With PBE, we obtain for MoAs (space group P63/mmc) a density of states N(E) averaged over approximately E_F ± 0.2 eV of 0.498 states/eV per atom and an average band velocity magnitude at E_F of 5.339 10⁵ m/s.